DFT results

- diamond cubic Si in Fd-3m, interstitial niobium atom, charge 0, spin 1/2, about C3v symmetry, nucleus: Nb with 10 Si at 2.45 to 2.81 Å, part of the defect and with the most spin: HSE06 (remark: transition-metal guests' couplings missed their lab check; sensitive to the k-mesh; the orbital term is left out, and may be large) A_dip(⁹³Nb) in the convention A∥ = A_iso + 2A_dip 28.2 MHz